DFT results

When Ta_Ga (site 2 of 2) in alpha′-digallium trisulfide in Cc (on 1 of 12 sublattice sites) is calculated with r2SCAN, the lattice constant a is 11.34 Å, the lattice constant b is 6.511 Å, the lattice constant c is 7.106 Å, the mean distance from the doped site to its 4 nearest neighbours is 2.372 Å and the change in volume per atom is 2.110 %.

When Mn_W in omega-tungsten diboride (on 1 of 16 sublattice sites) is calculated with r2SCAN, the lattice constant a is 3.004 Å, the lattice constant c is 13.90 Å, the mean distance from the doped site to its 10 nearest neighbours is 2.300 Å and the change in volume per atom is -0.910 %.

When Mg2GeO4 (magnesium orthogermanate) in Imma is calculated with r2SCAN, the lattice constant a is 5.871 Å, the lattice constant b is 5.891 Å and the lattice constant c is 8.355 Å.

We ran r2SCAN on Pb8S5Se3 in P-1 and found that its lattice constant a is 4.277 Å, its lattice constant b is 9.568 Å and its lattice constant c is 11.32 Å.